Computed values

We ran r²SCAN on a Zn atom (bonded to 4 O at 1.89 to 2.16 Å) in low-density a-InGaZnO4 model with ρ = 5.53 g·cm⁻³ (defect-free, quenched sample 4) (remark: such values missed their lab check; a learned potential made the glass) and found that its ⁶⁷Zn quadrupolar coupling constant C_Q is 39.2 MHz and its quadrupolar asymmetry parameter ηQ is 0.21.